Computed values

compound & space group & case & measured & functional & remark & result \\
\hline
Li2IrGa & F-43m & - & - & PET-OMAD-S (machine-learned potential) & without LO-TO splitting & highest phonon wavenumber at q = 0 (without LO–TO splitting) 434 cm⁻¹ \\
In3AsSb2 & Imm2 & - & - & PBEsol & - & softest optical mode frequency at q = 0 (negative if unstable) 39.48 cm⁻¹ \\
tetragonal Ba₃Mo₂O₇ & #139 & under biaxial strain of -2% in the (110) plane & - & vdW-DF-cx & - & average volume per atom 14 Å3/atom \\
galena (PbS) & Fm-3m & +2.4% shear strain between [001] and [110] & unstrained PbS (NaCl type, Fm-3m): band gap 0.42 eV (300 K, direct) & optB86b-vdW & - & calculated energy band gap 0.2 eV \\